When orthorhombic VCaO3 is calculated with r2SCAN+U, the OH* binding free energy ΔG_OH is -0.40 eV, the OER overpotential is 1.87 V, the ΔG_O* − ΔG_OH* is 0.00 eV and the distance of the descriptor ΔG(*O) − ΔG(*OH) from 1.6 eV is 1.60 eV.

We ran r2SCAN+U on Li2FeCrO4 [C2/m] and found that its OH* binding free energy ΔG_OH is 1.47 eV, its OER overpotential is 0.80 V and its ΔG_O* − ΔG_OH* is 2.03 eV.